[rSCAN] ordered Mg₀.₇₅Cd₀.₂₅, (111)-oriented slab, film thickness ~8 Å (remark: doubtful): DOS near E_F (about ±0.2 eV) = 0.488 states/eV per atom
[PBE+D3(BJ)] (0001) rhombohedral GaInO₃ surface in R3̄, slab thickness = 14.1 Å: electron affinity (EA) = 4.48 eV